{"compound": "Ti8C5(0001) on a BaCO3(100) substrate, coincidence cell 2", "method": "r2SCAN+rVV10", "shortest interfacial contact distance [Å]": 1.27, "interfacial dipole [eV]": 2.24}
{"compound": "P63/mmc WSe2(0001) on F-43m BP(111)B", "method": "r2SCAN+rVV10", "shortest interfacial contact distance [Å]": 3.49, "interfacial dipole [eV]": -0.605}
{"compound": "Nb3B2(110) on an YScO3(100) substrate", "method": "r2SCAN+rVV10", "shortest interfacial contact distance [Å]": 2.17, "interfacial dipole [eV]": 2.07}
{"compound": "LaSb(100) on a NaBiO3(0001) substrate", "method": "r2SCAN+rVV10", "shortest interfacial contact distance [Å]": 2.11, "interfacial dipole [eV]": 0.444}
{"compound": "IrO2(110) on a PtO2(110) substrate", "method": "r2SCAN+rVV10", "shortest interfacial contact distance [Å]": 1.97, "interfacial dipole [eV]": -0.960}
{"compound": "VN(100) on a Sc2Te3(001) substrate", "method": "r2SCAN+rVV10", "shortest interfacial contact distance [Å]": 2.22, "interfacial dipole [eV]": -0.864}
{"compound": "Mg(0001) on a monoclinic ZrO2(110) substrate", "method": "r2SCAN+rVV10", "shortest interfacial contact distance [Å]": 1.99, "interfacial dipole [eV]": 1.36}
{"compound": "P63/mmc Cr2AlC(0001) on Cmc21 Gd3GaO6(110)", "method": "r2SCAN+rVV10", "shortest interfacial contact distance [Å]": 1.95, "interfacial dipole [eV]": 1.81}
{"compound": "Im-3m Ta(100) on I41/a BaAu2O4(100), fit 2", "method": "r2SCAN+rVV10", "shortest interfacial contact distance [Å]": 1.90, "interfacial dipole [eV]": -1.07}
{"compound": "Pm-3m YbHg(100) on I-42m NiSi3P4(100)", "method": "r2SCAN+rVV10", "shortest interfacial contact distance [Å]": 2.80}
{"compound": "AlB2-type YSi2(10-11) on a Co2Al9(101) substrate", "method": "r2SCAN+rVV10", "shortest interfacial contact distance [Å]": 2.20, "work function of YSi2 minus that of Co2Al9 [eV]": -0.119}
{"compound": "NiSi2(111) on a Ca3VN3(010) substrate", "method": "r2SCAN+rVV10", "shortest interfacial contact distance [Å]": 1.80, "interfacial dipole [eV]": 2.68}
{"compound": "ScPt3(100) on a LiO(10-10) substrate, coincidence cell 3", "method": "r2SCAN+rVV10", "shortest interfacial contact distance [Å]": 1.96, "interfacial dipole [eV]": 2.92}
{"compound": "Ti2GaC(0001) on a hexagonal MoS2(0001) substrate, coincidence cell 2", "method": "r2SCAN+rVV10", "shortest interfacial contact distance [Å]": 2.41, "interfacial dipole [eV]": -0.301}
{"compound": "Fm-3m CaS(100) on Fd-3m Ge(100)", "method": "r2SCAN+rVV10", "shortest interfacial contact distance [Å]": 2.51, "interfacial dipole [eV]": -1.85}
{"compound": "AlN(10-10) on a cubic C(100) substrate, coincidence cell 3", "method": "r2SCAN+rVV10", "shortest interfacial contact distance [Å]": 1.31}
{"compound": "I41md NbP(103) on P21/m ZrSe3(001)", "method": "r2SCAN+rVV10", "shortest interfacial contact distance [Å]": 2.40, "interfacial dipole [eV]": -0.0707}
{"compound": "Pd(111) on a ScNbO4(110) substrate", "method": "r2SCAN+rVV10", "shortest interfacial contact distance [Å]": 2.05, "interfacial dipole [eV]": 0.548}
{"compound": "TiRu(110) on a CaTiO3(100) substrate", "method": "r2SCAN+rVV10", "shortest interfacial contact distance [Å]": 1.94, "interfacial dipole [eV]": 0.652}
{"compound": "Mo5Si3(101) on a SbI3(10-11) substrate", "method": "r2SCAN+rVV10", "shortest interfacial contact distance [Å]": 2.73, "interfacial dipole [eV]": -0.291}
{"compound": "SrCO3(101) on a trigonal SiO2(10-10) substrate", "method": "r2SCAN+rVV10", "shortest interfacial contact distance [Å]": 1.69}
{"compound": "ZrSi2(001) on an YCuS2(101) substrate, coincidence cell 2", "method": "r2SCAN+rVV10", "shortest interfacial contact distance [Å]": 2.23, "interfacial dipole [eV]": 0.202}
{"compound": "Co2MnGa(100) on a monoclinic Al2O3(100) substrate", "method": "r2SCAN+rVV10", "shortest interfacial contact distance [Å]": 2.09, "interfacial dipole [eV]": 1.10}
{"compound": "TiC(100) on a Sr3SiO(010) substrate", "method": "r2SCAN+rVV10", "shortest interfacial contact distance [Å]": 1.98, "interfacial dipole [eV]": 2.22}